Task: estimate the SevenNet-l3i5 (machine-learned potential) result for MnNi3O4 (P2/m) (+2% biaxial strain in the (001) plane, other dimensions held).
Answer: E(ε) − E(0) 10.01 meV/atom and avg. in-plane stress (+ = tension) 7.756 GPa

Task: estimate the MACE-MPA-0 (machine-learned potential) result for Al3Pt2 (P-3m1) ((0001) biaxial strain, ε = -1.6%).
Answer: E(ε) − E(0) 6.518 meV/atom and avg. in-plane stress (+ = tension) -4.064 GPa

Task: estimate the PET-OMAD-S (machine-learned potential) result for Hf4Ti3N7 (C2/m) (+2% uniaxial strain along [010], other dimensions held).
Answer: E(ε) − E(0) 5.932 meV/atom and σ (uniaxial, tension positive) 8.727 GPa

Task: estimate the PET-MAD-S 1.6 (machine-learned potential) result for HfNi2Si2 (I4/mmm) ((100) biaxial strain, ε∥ = +3%, ε⊥ = 0).
Answer: E(ε) − E(0) 27.77 meV/atom and avg. in-plane stress (+ = tension) 10.44 GPa

Q: What does PET-OMat-S (machine-learned potential) give for ordered Hf0.75Zr0.25N (Cmmm) (uniaxial [001] strain of +1.5%, laterally clamped)?
A: The E(ε) − E(0) is 3.361 meV/atom and the σ (uniaxial, tension positive) is 5.985 GPa.

Task: estimate the r2SCAN+rVV10 result for Li6SiTe8W (P-42m) ((001) biaxial strain, ε = +1.6%).
Answer: E(ε) − E(0) 1.021 meV/atom and avg. in-plane stress (+ = tension) 0.290 GPa

Q: What does r²SCAN give for As5In6P (P3m1) ((0001) biaxial strain, ε = -1.2%)?
A: The E(ε) − E(0) is 3.218 meV/atom and the avg. in-plane stress (+ = tension) is -1.569 GPa.

Q: What does MACE-MPA-0 (machine-learned potential) give for N3NbTa2 (Cm) ((001) biaxial strain, ε = -1.6%)?
A: The E(ε) − E(0) is 10.79 meV/atom and the avg. in-plane stress (+ = tension) is -10.16 GPa.

Task: estimate the revTPSS result for ordered HfSn0.5Ge0.5O4 (Immm) ((100) biaxial strain, ε = +1%).
Answer: E(ε) − E(0) 1.819 meV/atom and avg. in-plane stress (+ = tension) 3.443 GPa

Task: estimate the PET-MAD-S 1.6 (machine-learned potential) result for NbO6Sr2Ti (P4/mmm) ((100) biaxial strain, ε = +1.6%).
Answer: E(ε) − E(0) 6.761 meV/atom and avg. in-plane stress (+ = tension) 5.197 GPa

Task: estimate the PBE result for Al2InN6Sc2Y (C2) (-0.8% uniaxial strain parallel to [010]).
Answer: E(ε) − E(0) 0.806 meV/atom and σ (uniaxial, tension positive) -2.573 GPa

Q: What does rigid-ion Morse (force field) give for GeO6Si2 (C222) ((100) biaxial strain, ε = +2%)?
A: The E(ε) − E(0) is 7.167 meV/atom and the avg. in-plane stress (+ = tension) is 3.864 GPa.